{"compound": "InGaZnO₄ in a low-density amorphous state at 4.75 g/cm³", "system": "O atom (neighbours Ga at 1.82 Å (which has 4 O), Zn at 1.95 Å (4 O), In at 2.02 Å (6 O), In at 2.61 Å (6 O); 3.82 Å from the defect) at an O vacancy (charge +2; the missing O was bonded to 1 In, 1 Ga and 1 Zn; nearest metals Zn at 2.3 Å, In at 3.3 Å, Ga at 3.3 Å and In at 3.6 Å)", "method": "LAK ΔSCF on r2SCAN geometries", "remark": "not checked against measurements; a learned potential made the glass; without the cell's charged background, about 0.2 eV higher per unit of positive charge", "O 1s XPS binding energy shift vs. the mean over O atoms in the defect-free film [eV]": 0.07}